With r²SCAN+rVV10, we obtain for BaSr2In2Sb4 (C2/m) a Vzz at the Ba nucleus of 4.51 ×10²¹ V/m², a barium electric field gradient (EFG) asymmetry parameter of 0.39, a size of the Ba NMR quadrupolar coupling CQ of 25.8 MHz, a highest NQR transition frequency for Ba of 13.2 MHz, a Vzz at the Sr nucleus of 2.33 ×10²¹ V/m² and a strontium electric field gradient (EFG) asymmetry parameter of 0.06.
With DFT (r2SCAN), we obtain for TaMo2Cr (F-43m, cubic) an E_f of 0.03 eV per atom.